First-principles data

With r2SCAN, we obtain for Zr3O2 (space group Amm2) an average volume per atom of 15.1 Å3/atom.
With r2SCAN, we obtain for Y2AsN (space group R-3m) a bulk modulus B_0 of 113 GPa.